- Fe10OF19 in Amm2: r²SCAN+U bulk modulus B_0 113 GPa